We ran HSE06 hybrid DFT on Ti2TaMoC3 [P1] (remark: doubtful: it includes the strain energy of another functional's geometry) and found that its relative energy vs. the P-1 ordering with 80% heteroatomic pairs is -10.48 meV/atom.
When In3TeSeS2 [P-1] (P-1 order with 60% unlike pairs) is calculated with PET-MAD-S 1.6 (machine-learned potential), the relative energy vs. the P-1 ordering with 80% heteroatomic pairs is 0.499 meV/atom.